DFT results

## 1T-ZrTe2 (space group P-3m1)
DFT-r2SCAN results
magnetic moment: 0.0 μB/atom

## N2 Ti1 V1 (space group #123)
DFT-r2SCAN results
magnetic moment: 0.0 μB/atom